DFT results

Calculations on the Rb3LuF6(010) surface in C2/m, #12 (13.1 Å film) with HISS (remark: doubtful: it includes the strain energy of another functional's geometry) yield a surface energy per unit area of 0.25 J/m^2.
Calculations on the fluorite-type mercuric fluoride(110) surface (3.9 Å film) with r2SCAN yield a surface energy per unit area of 0.46 J/m^2.
With r2SCAN, we obtain for the (101) surface of Y2Ti2O5S2 in I4/mmm (3.7 Å film) a surface energy per unit area of 0.77 J/m^2.
With r2SCAN+D4, we obtain for the (101) surface of zinc aluminum selenide (ZnAl2Se4) in I-42m, #121 (14.6 Å film) (remark: doubtful: it includes the strain energy of another functional's geometry) a surface energy per unit area of 0.70 J/m^2.
Calculations on the Ba2AuCu(110) surface in Amm2, #38 (9.7 Å film) with PBEsol yield a surface energy per unit area of 0.51 J/m^2.
With r2SCAN, we obtain for the (11-20) surface of FeCo3 in R-3m (3.7 Å film) a surface energy per unit area of 2.55 J/m^2.
With HSEsol, we obtain for the Y5PdIn4(101) surface in P4/mmm, #123 (13.8 Å film) (remark: doubtful: it includes the strain energy of another functional's geometry) a surface energy per unit area of 1.31 J/m^2.
With r2SCAN, we obtain for the Sn3Sb2Se6(10-10) surface in P-31m, #162 (12.1 Å film) (remark: doubtful: the cell's symmetry or starting geometry may have kept it from a lower structure) a surface energy per unit area of 0.41 J/m^2.